Computed values

compound, space group, method, density of states within about 0.4 eV of the Fermi level [states/eV per atom]
Mo5Nb4, "I4/mmm, No. 139", DFT-PBEsol, 0.634